Computed values

HISS predicts that Lu6IrO12 (R-3, No. 148) has a theoretical band gap of 2.7 eV.

DFT-PBEsol gives RbSrCl2Br (101) (P4/mbm, No. 127) (9.4 Å film) an ionisation energy of 6.6 eV.

MACE-MPA-0 (machine-learned potential) gives MnFe2Ni2 (P4/mmm, No. 123) (remark: doubtful: it relaxed to a cell whose proportions differ from the given one's by over 8%) a stiffness matrix element C44 of 124.7 GPa, a Poisson's ratio νH in the Hill approximation of 0.256, a longitudinal wave speed cL in a polycrystal of 5.721 km/s, a polycrystalline transverse sound velocity of 3.278 km/s and a Debye temperature from elastic constants of 482.1 K.

DFT-PBEsol gives Hg_Zn in stannite Cu2ZnSiTe4 (I-42m, No. 121) (1 in 4) a substitutional energy of 0.5 eV.

DFT-HSE06 predicts that neutral V_O (4-fold site) in BaSrAl4O8 (P-31m, No. 162) (42-atom cell) has a theoretical width of the largest electronic gap close to EF of 4.159 eV and a theoretical energy gap between occupied and unoccupied states of 4.159 eV.

HSEsol predicts that Bi_Pt in PtSbTe (P213, No. 198) (1 in 8) has a mean density of states in a window of roughly ±0.4 eV centred on EF of 0.365 states/eV per atom.

r2SCAN+SOC gives K_Sr (next to 6 Ba and 8 Sr) in Ba3Sr4 (I4/mmm, No. 139) (1 in 20) a mean density of states in a window of roughly ±0.4 eV centred on EF of 1.411 states/eV per atom.

DFT-HSE06 gives TiGeO4 (100) (I-4m2, No. 119) (9.3 Å film) an ionisation energy of 8.0 eV.

PET-OMat-S (machine-learned potential) predicts that Cu3HgCo4S8 (R-3m, No. 166) has a volume per atom of 17 Å3/atom.

DFT-HSE06 predicts that TiNb2Si6 (001) (C222, No. 21) (6.6 Å film) has an E_vac − EF of 4.0 eV.

DFT-HSE06 gives the (010) surface of MgVO3 (Cmcm) (20.3 Å film) an electron affinity χ of 3.1 eV.

r2SCAN+D4 gives neutral V_As in InAlAsSb (P-4m2, No. 115) (32-atom cell, from the pure elements) (remark: doubtful: it includes the strain energy of another functional's geometry) a ΔEf of 3.3 eV.

SCAN gives Bi substituting for Ge (site 3 of 3) in Ge3Si13 (Pmm2) (16.7% Bi) a theoretical width of the largest electronic gap close to EF of 0.414 eV and a theoretical energy gap between occupied and unoccupied states of 0.000 eV.

DFT-r2SCAN predicts that Lu2O3 (10-11) (R-3c, No. 167) (9.2 Å film) has an electron affinity χ of 2.0 eV. As measured, Lu2O3 (Ia-3) has an electron affinity of 2 eV.

DFT (LDA) predicts that a two-dimensional crystal of Pt2Se3Te (P2/m, No. 10) (2 layers) has an E_vac − EF of 5.1 eV.

DFT-PBEsol predicts that neutral V_Zn in Fe4ZnGaC2 (P-6m2, No. 187) (32-atom cell, from the pure elements) has a ΔEf of 1.8 eV.

PBEsol+DMFT predicts that Ti4Ru2Fe4Ir2ZnGa3 (Fmm2) has a largest long-lived d-shell local moment in the paramagnetic state of 0.726 μ_B, a highest instantaneous on-site magnetic moment of the d electrons of 1.848 μ_B and a m*/m_band of 1.555.

DFT-r2SCAN gives GeSi2 (Amm2) a unit-cell edge length a of 12.85 angstrom, a b-axis lattice constant of 3.884 angstrom and a c of 10.85 angstrom.

r2SCAN+D3(BJ) predicts that a two-dimensional crystal of MgBi2Te4 (R-3m, No. 166) (2 layers) has an ionisation energy of 5.1 eV.

DFT-PBEsol predicts that Pd_Ni (site 3 of 3) in ScNi7 (P-6m2, No. 187) (1 in 21) has a mean density of states in a window of roughly ±0.4 eV centred on EF of 1.329 states/eV per atom, a spin polarization ratio near the Fermi energy of -39.50 %, a total spin moment ms of the cell of 7.027 μ_B and a maximum site-projected spin moment of 0.468 μ_B.

HSEsol predicts that MnCoGa (110) (I4mm, No. 107) (10.4 Å film) (remark: doubtful: it includes the strain energy of another functional's geometry) has a specific surface energy of 1.6 J m-2.

DFT-r2SCAN predicts that Sr_Rb in Rb2AsH (Cmcm, No. 63) (1 in 16) has a unit-cell edge length a of 8.479 angstrom, a b-axis lattice constant of 7.978 angstrom, a c of 8.471 angstrom, a mean distance between the dopant and its 2 nearest neighbours of 3.076 angstrom and a relative change in volume per atom of -0.971 %.

mBEEF predicts that Ru3Co (P63/mmc, No. 194) has a mean density of states in a window of roughly ±0.2 eV centred on EF of 0.891 states/eV per atom.

PET-OMat-S (machine-learned potential) gives Zr2RuPd (P4/mmm, No. 123) a stiffness matrix element C44 of 35.96 GPa, a Poisson's ratio νH in the Hill approximation of 0.392, a longitudinal wave speed cL in a polycrystal of 4.700 km/s, a polycrystalline transverse sound velocity of 1.978 km/s and a Debye temperature from elastic constants of 253.2 K.

DFT-r2SCAN gives ThCuPO (101) (P4/nmm, No. 129) (10.5 Å film) a theoretical band gap of 0.0 eV.

vdW-DF-C09 predicts that Nb2CSe2 (P-3m1, No. 164) has a mean density of states in a window of roughly ±0.2 eV centred on EF of 0.203 states/eV per atom.

DFT-r2SCAN predicts that NaSr3PbB3N6 (R-3m, No. 166) has a calculated density of 4.712 g/cm^3, a nearest-neighbor distance averaged over all atoms of 1.810 angstrom, a unit-cell edge length a of 10.64 angstrom, a c of 6.574 angstrom, a mean nearest-neighbour (NN) distance of strontium for a coordination number of 6 of 2.708 angstrom and a mean nearest-neighbour (NN) distance of lead for a coordination number of 6 of 2.771 angstrom.

DFT-r2SCAN gives neutral Sn_Zr in Zr6AuSn (Pm-3, No. 200) (32-atom cell) a mean density of states in a window of roughly ±0.4 eV centred on EF of 0.867 states/eV per atom.

r2SCAN+rVV10 gives WMoCrC3 (11-20) (P3m1, No. 156) (7.1 Å film) a specific surface energy of 4.0 J m-2.

DFT-PBEsol gives Am4AsP3 (Pm-3m, No. 221) a Poisson's ratio νH in the Hill approximation of 0.244, a longitudinal wave speed cL in a polycrystal of 3.789 km/s, a polycrystalline transverse sound velocity of 2.204 km/s and a Debye temperature from elastic constants of 256.3 K.

DFT-r2SCAN gives Sc_W (site 1 of 2) in monoclinic WO3 (P21/c, No. 14) (1 in 8) (remark: doubtful) a total spin moment ms of the cell of 3 μ_B.

r2SCAN+D3(BJ) gives Hg_B (next to 2 As and 2 Sb) in B5P2As2Sb (Imm2, No. 44) (1 in 25) a substitutional energy of 3.7 eV.